formula & method & remark & result \\
\hline
AsSbTeSe glass (atomic ratio As:Sb:Te:Se = 24:24:29:23) & r2SCAN+rVV10 & a learned potential made the glass & constant-volume specific heat (harmonic approximation, 100 K) 0.190 J/(g K); constant-volume specific heat (harmonic approximation, 150 K) 0.215 J/(g K); constant-volume specific heat (harmonic approximation, 200 K) 0.227 J/(g K); constant-volume specific heat (harmonic approximation, 250 K) 0.232 J/(g K); constant-volume specific heat (harmonic approximation, 300 K) 0.236 J/(g K); constant-volume specific heat (harmonic approximation, 400 K) 0.239 J/(g K) \\
Zr25.8La9.1O65.2 glass & r2SCAN+rVV10 & a learned potential made the glass & mass density 5.649 g cm⁻³; Young's modulus 116.857 GPa; mean number of nearest neighbours around a cation 6.552; bond length averaged over all bonds 2.232 Å; formation energy E_f -3.699 eV per atom \\
CoHfCrB glass (atomic ratio Co:Hf:Cr:B = 65:14:6:15) & r²SCAN & a learned potential made the glass & mass density 9.80 g cm⁻³ \\
GeTeSe glass (atomic ratio Ge:Te:Se = 37:56:7) & r2SCAN+rVV10 & a learned potential made the glass; this method failed its lab check; its conductivities tend to be low & 100 K thermal conductivity by the Allen-Feldman (AF) method 0.130 W/(m K); 150 K thermal conductivity by the Allen-Feldman (AF) method 0.135 W/(m K); 200 K thermal conductivity by the Allen-Feldman (AF) method 0.137 W/(m K); 250 K thermal conductivity by the Allen-Feldman (AF) method 0.138 W/(m K); 400 K thermal conductivity by the Allen-Feldman (AF) method 0.139 W/(m K); 500 K thermal conductivity by the Allen-Feldman (AF) method 0.139 W/(m K) \\